Simulation summary

bilayer NiTe2 by r²SCAN+rVV10 (remark: this method failed a lab check: work of separation) → work of separation 0.573 J/m²
F-43m CdTe(110) on R-3m Ba3V2O8(01-12) by r²SCAN+rVV10 → work of separation 0.431 J/m², shortest distance across 2.21 Å, interface dipole 0.890 eV
tetragonal SnO2 (100) with a SiO2 (001) [P4_12_12] overlayer by r²SCAN+rVV10 with HSE06 band edges → valence offset (film less substrate) 0.0324 eV, conduction offset (film less substrate) 4.74 eV
cubic HoTl (110) on a tetragonal Ni3P (110) substrate by r²SCAN+rVV10 → work of separation 2.66 J/m², shortest distance across 2.49 Å, contact potential -1.08 eV
P3221 SiO2(01-11) on P3121 GaPO4(10-12) by r²SCAN+rVV10 with HSE06 band edges → valence offset (film less substrate) 0.0162 eV, conduction offset (film less substrate) 1.17 eV
monoclinic Ba2ZnO3 (010) on a cubic InP (110) substrate by r²SCAN+rVV10 → work of separation 0.572 J/m², shortest distance across 2.07 Å, interface dipole -2.21 eV
bcc Li (100)/cubic CsPbF3 (100) Schottky contact by r²SCAN+rVV10 with HSE06 band edges (remark: this method failed a lab check: a barrier's change between two metals on one substrate) → electron barrier 0.911 eV, hole barrier 1.85 eV
Pm-3m LaB6(111) on P63/mmc InGaO3(0001) by r²SCAN+rVV10 (remark: this method failed a lab check: work of separation) → work of separation 1.31 J/m²
a-SiO2/a-HfO2 interface with Tc–Ti oxide interlayer (cation ratio 50:50) by r2SCAN meta-GGA (remark: a learned potential made the glass) → threshold shift -0.186 V, added thickness 4.29 Å, energy per cation from its crystalline oxide -0.008 eV
ZnH4C4O4 [C2/c] by r²SCAN+rVV10 → density 2.47 g/cm³, energy above competing phases 113 meV/atom, cohesive energy 4.92 eV/atom
rock-salt MgO (100) on a cubic Ge (100) substrate by r²SCAN+rVV10 → interface dipole -0.234 eV
α-Pt2Si (100) on a stannite Cu2CdSnTe4 (103) substrate by r²SCAN+rVV10 → shortest distance across 2.42 Å, interface dipole 0.633 eV